DFT results

With DD-RSH-CAM with spin-orbit coupling, we obtain for Rb2ZnTiO4 (I-4) a calculated excess of the smallest direct bandgap over the fundamental bandgap at the DD-RSH-CAM level of 0.07 eV.

Calculations on As4 Ge1 Si1 Zn2 (P222₁, No. 17) with DD-RSH-CAM with spin-orbit coupling yield a calculated excess of the smallest direct bandgap over the fundamental bandgap at the DD-RSH-CAM level of 0.04 eV.

With DD-RSH-CAM with spin-orbit coupling, we obtain for C1 Cl1 O2 Rb1 (C2/m, No. 12) a calculated excess of the smallest direct bandgap over the fundamental bandgap at the DD-RSH-CAM level of 0.00 eV.

Calculations on C4 Cd1 N4 Se4 Zn1 (I4̄, No. 82) with DD-RSH-CAM with spin-orbit coupling yield a calculated excess of the smallest direct bandgap over the fundamental bandgap at the DD-RSH-CAM level of 0.27 eV.

Calculations on Br2 Cd2 Cl3 Li1 (P3m1, No. 156) with DD-RSH-CAM with spin-orbit coupling yield a calculated excess of the smallest direct bandgap over the fundamental bandgap at the DD-RSH-CAM level of 0.00 eV.

With DD-RSH-CAM with spin-orbit coupling, we obtain for B2 Hf1 O6 Zn1 (R3̄, No. 148) a calculated excess of the smallest direct bandgap over the fundamental bandgap at the DD-RSH-CAM level of 0.12 eV.

With DD-RSH-CAM with spin-orbit coupling, we obtain for Ca1 H1 I1 Se1 (Ima2, No. 46) a calculated excess of the smallest direct bandgap over the fundamental bandgap at the DD-RSH-CAM level of 0.35 eV.

With DD-RSH-CAM with spin-orbit coupling, we obtain for Cu1 P1 S3 Zn4 (P3m1, No. 156) a calculated excess of the smallest direct bandgap over the fundamental bandgap at the DD-RSH-CAM level of 0.00 eV.